Simulation summary

gaseous VBr⁻, quartet, anion of: vanadium monobromide by ωB97X-D3(BJ) (remark: a ground state's spin is unsure) → r(V-Br) 2.494 Å
gaseous [VBr4]2 by PBE0-D3(BJ) (remark: a ground state's spin is unsure) → central-atom-to-ligand V-Br distance 2.273 Å, central V atomic charge from intrinsic atomic orbitals 1.03 e, q_Bader(V), central atom 1.70 e, intramolecular distance between the two central atoms 4.999 Å